Computed values

compound	system	functional	remark	result
single N atom inserted into amorphous Ti35Al15N50	in one cell, at the most stable site, with nearby atoms Al 1.98, Al 2.01, Ti 2.13, Ti 2.38, Ti 2.46, Ti 2.69, Ti 2.70 Å away	r2SCAN	a learned potential made the glass	nitrogen vibrational wavenumber in the fixed host (lowest of three modes) 265 cm-1; middle of the three N normal-mode frequencies in a rigid host 369 cm-1; ω_max of the three N vibrational modes in the frozen-host approximation 572 cm-1
N at a subsurface interstitial site of Mo(100)	8 N adatoms per cell (10.1 nm⁻²), the most weakly bound one moved to its preferred subsurface site no deeper than 2.15 Å while the rest remain adsorbed	rev-vdW-DF2	-	ν_min(N) (lowest of 3 modes, fixed host) 359 cm-1; second lowest of the three N normal-mode frequencies in a rigid host 416 cm-1; N vib. freq. (fixed host, max. of 3 modes) 601 cm-1
atomic N on the Si-terminated C49-TiSi2(021) surface	axes a < c < b, the most weakly bound atom of an adsorbed layer of 9.8 N atoms/nm² (8 per cell), with the others left on the surface, most stable site	rev-vdW-DF2	the real surface would probably be partly covered by its own adatoms; the layer reconstructs the surface, and other reconstructions may be lower; metastable, as a structure with one of the layer's atoms under the surface lies lower	ν_min(N) (lowest of 3 modes, fixed host) 270 cm-1; second lowest of the three N normal-mode frequencies in a rigid host 411 cm-1; N vib. freq. (fixed host, max. of 3 modes) 779 cm-1